Calculations on Se substituting for Te (site 1 of 3) in a sheet of Ta2Te3 (1 in 18) with MACE-MPA-0 (machine-learned potential) yield a substitution energy of -0.63 eV.
Calculations on a Sc atom occupying an Y lattice site in tetragonal lithium yttrium fluoride (space group I41/a) (1 out of 4) with r2SCAN0 yield a computed widest gap near the Fermi level of 10.19 eV and a computed gap between filled and empty levels of 10.19 eV. Measurements on undoped LiYF4 (scheelite, I41/a) find a band gap of 10.3 eV (single crystal).
Calculations on a Sc atom occupying a Cd lattice site in cadmium germanium diphosphide chalcopyrite (1 out of 8) with r2SCAN meta-GGA yield a substitution energy of -0.84 eV.
With HSE06 hybrid DFT, we obtain for a (110)-oriented film of GaIr2W (~10 Å thick) a work function of 4.73 eV.
With DFT-LDA, we obtain for the (100) surface of orthorhombic iron monoboride (space group Cmcm) (8.5 Å thick) a density of states within about 0.2 eV of the Fermi level of 0.881 states/eV per atom, a spin polarisation near the Fermi level of -57.94 % and a largest spin moment on one atom of 1.857 μB.
With HSE06 hybrid DFT, we obtain for a neutral Ba monovacancy (12-fold site) in orthorhombic Bi3Ba5O (space group Fmmm) (36-atom supercell, referenced to the pure elements) (remark: doubtful: it includes the strain energy of another functional's geometry) a formation energy of 2.56 eV.
With r2SCAN+SOC, we obtain for tetragonal Cu2PdY3 (space group P4/mmm) a volume of 21.0 Å³ per atom.
Calculations on neutral Ag on the La site in tetragonal Al4InAg3La2 (space group P-4m2) (simulation box of 30 atoms) with TM yield a density of states within about 0.4 eV of the Fermi level of 0.438 states/eV per atom.